| Crystal | Space group | Method | Result |
|---|---|---|---|
| monoclinic lithium metatitanate | - | DFT (r2SCAN) | elastic stiffness C44 55.7 GPa; elastic stiffness C55 54.7 GPa; elastic stiffness C66 107 GPa; elastic stiffness C15 -22.0 GPa; elastic stiffness C25 26.9 GPa; elastic stiffness C35 1.5 GPa |
| Sr3Cu4Ga2 | C2/m | DFT (r2SCAN) | elastic stiffness C46 8.3 GPa |
| MnPd6Cu2 | C2/m, monoclinic | DFT (r2SCAN) | elastic stiffness C11 244 GPa; elastic stiffness C12 150 GPa; elastic stiffness C13 110 GPa; elastic stiffness C22 210 GPa; elastic stiffness C23 145 GPa; elastic stiffness C33 255 GPa |
| ScZnIn | P63mc, hexagonal | DFT (r2SCAN) | elastic stiffness C11 160 GPa; elastic stiffness C12 57.3 GPa; elastic stiffness C13 37.5 GPa; elastic stiffness C33 123 GPa; elastic stiffness C44 63.5 GPa |
| Ti3Ga5 | Pmmm | DFT (r2SCAN) | elastic stiffness C11 212 GPa; elastic stiffness C12 78.1 GPa; elastic stiffness C13 77.6 GPa; elastic stiffness C22 205 GPa; elastic stiffness C23 68.0 GPa; elastic stiffness C33 196 GPa |
| Sr2NbO4 | I4/mmm | DFT (r2SCAN) | elastic stiffness C11 283 GPa; elastic stiffness C12 59.0 GPa; elastic stiffness C13 88.8 GPa; elastic stiffness C33 233 GPa; elastic stiffness C44 60.0 GPa; elastic stiffness C66 47.7 GPa |
| Ni9GaB8 | Cmcm, orthorhombic | DFT (r2SCAN) | elastic stiffness C44 107 GPa; elastic stiffness C55 103 GPa; elastic stiffness C66 85.7 GPa |
| ordered Mg0.5Zn0.5S | Cm, monoclinic | DFT (r2SCAN) | elastic stiffness C11 108 GPa; elastic stiffness C12 44.7 GPa; elastic stiffness C13 51.2 GPa; elastic stiffness C22 106 GPa; elastic stiffness C23 51.1 GPa; elastic stiffness C33 103 GPa |
| In5Se5Br | Pmn21, orthorhombic | r2SCAN+rVV10 | elastic stiffness C11 74.1 GPa; elastic stiffness C12 24.3 GPa; elastic stiffness C13 27.9 GPa; elastic stiffness C22 60.8 GPa; elastic stiffness C23 28.2 GPa; elastic stiffness C33 41.1 GPa |
| SrCaAgZn | Amm2, orthorhombic | DFT (r2SCAN) | elastic stiffness C44 15.0 GPa; elastic stiffness C55 17.3 GPa; elastic stiffness C66 16.7 GPa |
| BaRh2P4 | I4/mmm, tetragonal | DFT (r2SCAN) | elastic stiffness C11 202 GPa; elastic stiffness C12 74.6 GPa; elastic stiffness C13 77.3 GPa; elastic stiffness C33 213 GPa; elastic stiffness C44 62.9 GPa; elastic stiffness C66 38.5 GPa |
| Ba3Zn2Sb4 | C2/m, monoclinic | r2SCAN+rVV10 | elastic stiffness C44 29.6 GPa; elastic stiffness C55 24.9 GPa; elastic stiffness C66 20.4 GPa; elastic stiffness C15 6.6 GPa; elastic stiffness C25 2.4 GPa; elastic stiffness C35 3.1 GPa |
| RbCrSnSe4 | Pm, monoclinic | r2SCAN+rVV10 | elastic stiffness C11 88.2 GPa; elastic stiffness C12 25.0 GPa; elastic stiffness C13 11.3 GPa; elastic stiffness C22 88.8 GPa; elastic stiffness C23 12.2 GPa; elastic stiffness C33 43.2 GPa |
| Ag3PS4 | Pmn21 | DFT (r2SCAN) | elastic stiffness C11 65.4 GPa; elastic stiffness C12 46.4 GPa; elastic stiffness C13 25.9 GPa; elastic stiffness C22 80.3 GPa; elastic stiffness C23 48.3 GPa; elastic stiffness C33 47.9 GPa |
| CaMn4O6 | P21, monoclinic | r2SCAN+U | elastic stiffness C44 64.7 GPa; elastic stiffness C55 60.5 GPa; elastic stiffness C66 52.8 GPa; elastic stiffness C15 -25.1 GPa; elastic stiffness C25 -15.6 GPa; elastic stiffness C35 -24.6 GPa |
| SrCaAg3 | Cmcm, orthorhombic | DFT (r2SCAN) | elastic stiffness C11 41.7 GPa; elastic stiffness C12 28.2 GPa; elastic stiffness C13 31.0 GPa; elastic stiffness C22 70.7 GPa; elastic stiffness C23 42.5 GPa; elastic stiffness C33 67.5 GPa |
| AgPd2F6 | C2/m | DFT (r2SCAN) | elastic stiffness C44 14.8 GPa; elastic stiffness C55 8.0 GPa; elastic stiffness C66 7.6 GPa; elastic stiffness C15 -5.7 GPa; elastic stiffness C25 9.5 GPa; elastic stiffness C35 4.6 GPa |
| C10H14B2CdCl4N2O4 | P-1, triclinic | r2SCAN+rVV10 | elastic stiffness C24 -10.2 GPa; elastic stiffness C25 -5.4 GPa; elastic stiffness C26 10.0 GPa; elastic stiffness C34 -4.5 GPa; elastic stiffness C35 -0.5 GPa; elastic stiffness C36 12.2 GPa |
| Hf3Ni4Ge2Si2 | Immm, orthorhombic | DFT (r2SCAN) | elastic stiffness C44 109 GPa; elastic stiffness C55 98.2 GPa; elastic stiffness C66 135 GPa |
| Cu3O2(PO4) | Cmc21 | DFT (r2SCAN) | elastic stiffness C44 22.6 GPa; elastic stiffness C55 48.5 GPa; elastic stiffness C66 27.6 GPa |
| Li2PdIn | F-43m | DFT (r2SCAN) | elastic stiffness C11 76.5 GPa; elastic stiffness C12 60.5 GPa; elastic stiffness C44 41.2 GPa |
| Ti6In2O | C2/m, monoclinic | DFT (r2SCAN) | elastic stiffness C44 46.7 GPa; elastic stiffness C55 77.3 GPa; elastic stiffness C66 51.2 GPa; elastic stiffness C15 10.0 GPa; elastic stiffness C25 -14.4 GPa; elastic stiffness C35 -4.3 GPa |
| NbPd2Pt | Pmmn, orthorhombic | DFT (r2SCAN) | elastic stiffness C44 82.0 GPa; elastic stiffness C55 76.6 GPa; elastic stiffness C66 37.2 GPa |
| La2RhSi2 | C2/m, monoclinic | DFT (r2SCAN) | elastic stiffness C44 27.4 GPa; elastic stiffness C55 39.0 GPa; elastic stiffness C66 25.9 GPa; elastic stiffness C15 -4.5 GPa; elastic stiffness C25 -2.5 GPa; elastic stiffness C35 -24.9 GPa |